DFT results

When ordered Hf0.5Ti0.5C in P4/mmm is calculated with DFT-PBE (remark: doubtful: it includes the strain energy of another functional's geometry), the formation enthalpy is -0.9 eV atom⁻¹.
When MgGeP2 in I-42d is calculated with MACE-MPA-0+D3(BJ) (machine-learned potential), the formation enthalpy is -0.3 eV atom⁻¹.
We ran PET-OMat-S (machine-learned potential) on LuCoTeSe in P3m1 (remark: doubtful: it relaxed to a cell whose proportions differ from the given one's by over 8%) and found that its formation enthalpy is -0.8 eV atom⁻¹.
We ran SevenNet-l3i5 (machine-learned potential) on MgCdZnS2O in Cmc21 and found that its formation enthalpy is -1.2 eV atom⁻¹.
We ran DFT-PBEsol on Sc2GaAlSe6 in R3 and found that its formation enthalpy is -1.1 eV atom⁻¹.
When periclase (MgO) is calculated with DFT-PBE, the formation enthalpy is -2.7 eV atom⁻¹. In the lab, it shows a formation enthalpy of -601.6 kJ/mol (298 K, microcrystal).
When Hf2CoNi2PtSi4 in Cm is calculated with PET-OMat-S (machine-learned potential), the formation enthalpy is -0.8 eV atom⁻¹.
When RuPd4AlI2 in I4/mmm is calculated with MACE-MPA-0 (machine-learned potential) (remark: doubtful: it includes the strain energy of another functional's geometry), the formation enthalpy is -0.3 eV atom⁻¹.